formula, symmetry, case, measured, method, result
L12 LaSn3, Pm-3m, -, "formation enthalpy = -60.25 kcal/mol (AuCu3 type, 298 K, DTA)", DFT-r2SCAN, energy of formation -0.56 eV per atom
Rb1 Sc5 Te8, C2/m, -, -, r²SCAN+rVV10, volume 31.4 Å³ per atom
S4 Se1 Zn5, Imm2, -, -, "a calculation of effective masses (r²SCAN on HSE06's structure, without spin-orbit coupling)", hole mass in the lightest direction 0.25 mₑ; holes' distance to the next band at their edge 0.14 eV
chalcopyrite AgInS2, I-42d, "temperature: 600, doping: 18", -, a relaxation time of 10 fs in r²SCAN, peak power factor with electrons at 600 K for 10 fs 4.0 μW/(cm K²); peak power factor with holes at 600 K for 10 fs 33.2 μW/(cm K²)
Mn2Fe2N, P4/mmm, -, -, DFT-r2SCAN, root-mean-square Fermi velocity 3.91 10⁵ m/s; excess of the majority spin's squared plasma frequency over the minority's 0.1 eV²
Cu1 Mn7 Si13, Cc, -, -, DFT-r2SCAN, density 5.37 g/cm³; cohesive energy 4.32 eV/atom
H1 Mg1 Sb1 Sr1, P3m1, -, -, DFT-r2SCAN, volume 23.6 Å³ per atom
Al3 Li5 P2 Si2, P-4m2, -, -, DFT-r2SCAN, mean electron mass 0.37 electron masses
In4 Mg1 Pt1 Y1, P4/mmm, -, -, DFT-r2SCAN, volume 22.9 Å³ per atom
stetindite (CeSiO4), -, -, -, DFT-HSE06, calculated band gap 3.19 eV
Ba1 H1 N1 Sr1, P2_1/m, -, -, r²SCAN+rVV10, volume 21.0 Å³ per atom
Y2PS, R-3m, -, -, DFT-r2SCAN, energy of formation -2.14 eV per atom
La1 Lu1 N2, R-3m, -, -, r²SCAN+rVV10, energy of formation -1.78 eV per atom
chalcopyrite ZnGeAs2, I-42d, -, formation enthalpy = -73.2 kJ/mol, DFT-r2SCAN, energy of formation -0.23 eV per atom
Cl6 Rb2 W1, I4/mmm, -, "Cl6 Rb2 W1 (Fm-3m): formation enthalpy = -1429 kJ/mol (single crystal, 298 K)", r²SCAN+rVV10, energy of formation -1.73 eV per atom
orthorhombic ZnCl2, -, -, -, r²SCAN+rVV10, static permittivity 5.2